DFT results

Within r2SCAN+rVV10, a C atom (in C4H10AlO; bonded to 3 H and C; one of 2 alike) of the adsorbed product of the step N-H* + AlMe2(OiPr) → N-AlMe(OiPr)* + CH4 on NH₂-terminated α-cristobalite SiO₂(101) (4.9 NH₂/nm²) (at a coverage of 0.61/nm²) (remark: one of several forms of this termination; the surface is metastable, as it has a lower form; the product may have lower forms) is found to have a bond length C-H of 1.09 Å, a bond length C-C of 1.52 Å and a height above the adsorbate-free surface's top heavy atom of 1.5 Å.
Within r2SCAN+rVV10, a C atom (in C2H5O; bonded to 2 H, O and C) of reacted Si(OEt)4 (split into C6H15O3Si (on Hf and O) and C2H5O (on Hf)) on clean (001) face of HfO₂ in the monoclinic phase (at a coverage of 0.95/nm²) (remark: the surface is metastable, as it has a lower form; other products may be lower) is found to have a bond length C-H of 1.09 Å, a bond length C-O of 1.42 Å, a bond length C-C of 1.51 Å and a height above the adsorbate-free surface's top heavy atom of 1.8 Å.
Within r2SCAN+rVV10, a C atom (in C7H20NSi, which has no bond to the surface; bonded to 3 H and Si; C-Si 1.85 Å; one of 2 alike) of reacted SiMe3(NEt2) (turned into C7H20NSi (with H from the slab, with no bond to the surface)) on hydroxylated anatase TiO2(001), with 4.7 terminal OH per nm² (coverage 0.78 per nm²) (remark: the real surface's full reconstruction is left out; other products may be lower) is found to have a bond length C-H of 1.09 Å and a height above the adsorbate-free surface's top heavy atom of 1.9 Å.
Within r2SCAN+rVV10, a C atom (bonded to H and 2 C; one of 2 alike) of intact adsorbed InCp on clean Cu(111) (at a coverage of 1.14/nm²) is found to have a bond length C-H of 1.08 Å, a bond length C-C of 1.41 Å and a height above the adsorbate-free surface's top heavy atom of 3.8 Å.
A C atom (in C2H5Zn; bonded to 3 H and C) of the adsorbed product of the step O-H* + ZnEt2 → O-ZnEt* + C2H6 on (OH + H)/Si₀.₅Ge₀.₅(100) (Si–OH and Ge–H on each dimer, alternate sides of the row) (at a coverage of 0.82/nm²) was studied in r2SCAN+rVV10 (remark: one random arrangement of the alloy; the product may have lower forms), where its bond length C-H equals 1.09 Å, its bond length C-C equals 1.53 Å and its height above the adsorbate-free surface's top heavy atom equals 2.5 Å.
Within r2SCAN+rVV10, a C atom (in C12H31MoN4, which has no bond to the surface; bonded to 3 H and C; one of 6 alike) of reacted Mo(NtBu)2(NMe2)2 (turned into C12H31MoN4 (with H from the slab, with no bond to the surface)) on (0001) surface of ruthenium with every fcc hollow occupied by one hydrogen atom (at a coverage of 0.63/nm²) (remark: other products may be lower) is found to have a bond length C-H of 1.09 Å, a bond length C-C of 1.53 Å and a height above the adsorbate-free surface's top heavy atom of 6.2 Å.
A C atom (bonded to 3 H and C; one of 3 alike) of intact adsorbed dicobalt hexacarbonyl tert-butylacetylene on bare Ge(100) p(2×2) surface with tilted dimers (at a coverage of 0.78/nm²) was studied in r2SCAN+rVV10 (remark: partly dissociated, with a bond stretched by over 18%), where its bond length C-H equals 1.09 Å, its bond length C-C equals 1.53 Å and its height above the adsorbate-free surface's top heavy atom equals 2.0 Å.
A C atom (in C2H5O; bonded to 2 H, O and C) of reacted EtOH (split into C2H5O (on Y) and H (on O)) on (111)-oriented bixbyite Y₂O₃ with a bare surface (at a coverage of 0.52/nm²) was studied in r2SCAN+rVV10 (remark: other products may be lower), where its bond length C-H equals 1.10 Å, its bond length C-O equals 1.41 Å, its bond length C-C equals 1.52 Å and its height above the adsorbate-free surface's top heavy atom equals 1.7 Å.
Within r2SCAN+rVV10, a C atom (bonded to 2 H, C and Al; one of 3 alike) of intact adsorbed AlEt3 on β-Si3N4(0001) with 6.0 F and 6.0 NH per nm² (coverage 0.67 per nm²) (remark: at best metastable, as a reacted form is lower) is found to have a bond length C-H of 1.10 Å, a bond length C-C of 1.54 Å, a bond length C-Al of 1.97 Å and a height above the adsorbate-free surface's top heavy atom of 2.5 Å.
A C atom (in C5H5; bonded to H and 2 C, and to W of the surface; C-C 1.47 to 1.49 Å, C-surface W 2.13 Å; one of 2 alike) of the adsorbed product of the step CoCp2 → Co(C5H5)* + C5H5* on clean W(110) (at a coverage of 0.88/nm²) was studied in r2SCAN+rVV10 (remark: the product may have lower forms), where its bond length C-H equals 1.08 Å and its height above the adsorbate-free surface's top heavy atom equals 2.2 Å.
Within r2SCAN+rVV10, a C atom (bonded to H and 2 C) of intact adsorbed hexafluoroacetylacetone (enol) on clean GaAs(110) (at a coverage of 0.74/nm²) is found to have a bond length C-H of 1.08 Å, a shortest bond length C-C of 1.35 Å, a longest bond length C-C of 1.49 Å and a height above the adsorbate-free surface's top heavy atom of 2.4 Å.
A C atom (in CH3In; bonded to 3 H and In) of reacted InMe3 (split into CH3In (on Pd) and 2 × CH3 (on Pd)) on clean Pd(111) (at a coverage of 0.95/nm²) was studied in r2SCAN+rVV10 (remark: other products may be lower), where its bond length C-H equals 1.09 Å, its bond length C-In equals 2.15 Å and its height above the adsorbate-free surface's top heavy atom equals 4.2 Å.